Compound; Case; Theory; Remark; ¹⁷O C_Q [MHz]; Electric field gradient asymmetry parameter
amorphous InGaZnO4 of low density (4.75 g/cm³); "O atom (bonded to 1 In, 1 Ga and 1 Zn; to 1 Ga and 2 Zn without the defect; 3.01 Å from the defect) at interstitial H (charge -1; as H on metal; nearest metals Zn at 1.6 Å, Zn at 1.7 Å, Ga at 3.7 Å, In at 3.8 Å and Zn at 3.9 Å)"; r2SCAN; "such values missed their lab check; a learned potential made the glass; usually not the lowest form at this charge; includes a lasting rearrangement of the glass; the sign means little, as η is near 1"; -4.14; 0.92